Simulation summary

Calculations on Mg$_{3}$RuRh$_{2}$Sn$_{3}$ in P$\bar{6}$2m with r2SCAN yield an unscreened Drude ħω_p of 4.03 eV, an unscreened plasma energy (minimum over polarisation directions) of 3.73 eV, a lowest-energy plasmon of 16.46 eV, a plasmonic quality factor −ε$_{1}$/ε$_{2}$ at 633 nm of 0.06, an α$_{s}$ (opaque sample) of 43 % and a visible light transmittance of a 10 nm film of 32 %.
Calculations on V$_{12}$GaSi$_{3}$ in Pmmm with r2SCAN yield a single-crystal elastic constant C11 of 331 GPa, a single-crystal elastic constant C12 of 133 GPa, a single-crystal elastic constant C13 of 135 GPa, a single-crystal elastic constant C22 of 331 GPa, a single-crystal elastic constant C23 of 132 GPa and a single-crystal elastic constant C33 of 330 GPa.
With r²SCAN+U+rVV10 shifted to the HSE06 gap, we obtain for RbTlV$_{2}$Cl$_{8}$ in R$\bar{3}$ a refractive index in the long-wavelength limit of 1.77, an optical dielectric constant of 3.14, an index of refraction at 589 nm of 1.82, a Δn(λ → ∞) of 0.009, a birefringence Δn at 589 nm of 0.011 and an Abbe's number of 21.
With r2SCAN, we obtain for Pd$_{7}$In$_{3}$ in C2/m an average QTAIM charge of Pd of -0.34 e and an average QTAIM charge of In of 0.78 e.
Calculations on KOsBr$_{6}$ in C2/c with r²SCAN+rVV10 yield a highest spin moment in any atom-centred sphere of 1.68 Bohr magnetons and a min E(other magnetic orders) − min E(altermagnetic orders) of -17 meV per magnetic atom.
Calculations on Rb$_{2}$CaCeO$_{4}$ in P2/m with HSE06 yield a computed VBM–CBM gap of 4.06 eV.
With r2SCAN, we obtain for TiNiIr$_{2}$ in P4/mmm an interband contribution to ε$_{2}$ at 3 eV of 31 and an interband contribution to ε$_{2}$ at 5 eV of 8.1.
Calculations on NaBa4Ru3O12 in P63mc with r2SCAN yield a logarithmic derivative of the magnetic moment with respect to volume of 0.45 and a bulk modulus of 102 GPa.
With r2SCAN, we obtain for Y$_{7}$Ir$_{2}$S$_{2}$ in Imm2 an average QTAIM charge of Y of 1.37 e, an average QTAIM charge of Ir of -3.14 e and an average QTAIM charge of S of -1.66 e.
Calculations on LiNbFeSi in F$\bar{4}$3m with r2SCAN yield a per-atom electron population of the occupied Nb(4d) states of 4.5, a VBM-referenced center of mass of the occupied Nb 4d partial DOS of -2.39 eV, a per-atom electron population of the occupied Fe(3d) states of 7.0, a VBM-referenced center of mass of the occupied Fe 3d partial DOS of -1.53 eV, a per-atom electron population of the occupied Si(3p) states of 3.2 and a VBM-referenced center of mass of the occupied Si 3p partial DOS of -3.46 eV.
Calculations on Ca$_{4}$Au$_{3}$Bi in I4/mmm with r2SCAN yield a ⟨V$_{Bader}$⟩(Ca) of 14.2 Å³, a ⟨V$_{Bader}$⟩(Au) of 34.6 Å³ and a ⟨V$_{Bader}$⟩(Bi) of 41.3 Å³.
Calculations on CaRu$_{2}$Ge$_{2}$B in P4/mmm with r2SCAN yield a NN Ru–B separation of 2.07 Å, a nearest-neighbour spacing d(Ge–Ge) of 2.49 Å and a NN Ca–B separation of 2.75 Å.